Simulation summary

r²SCAN+rVV10 gives Mg/W co-doped zinc-blende GaN (25% Mg and 8.33% W, as fractions of cation sites) (zero external stress, random alloy modelled by one Ga32Mg12W4N48 SQS) an effective coordination number of N of 3.8 and a mean bond length of N of 1.961 Å.
r²SCAN+rVV10 predicts that beryllium and silicon co-doped GaN, rocksalt phase, at 4.17% and 4.17% of the cation sites, respectively (zero external stress, random alloy modelled by one Ga44Be2Si2N48 SQS) has an effective coordination number of N of 5.6 and a mean bond length of N of 2.070 Å.
r²SCAN+rVV10 predicts that zinc and germanium co-doped GaN, rocksalt phase, at 16.7% and 16.7% of the cation sites, respectively (zero external stress, random alloy modelled by one Ga32Zn8Ge8N48 SQS) has an effective coordination number of N of 5.8 and a mean bond length of N of 2.100 Å.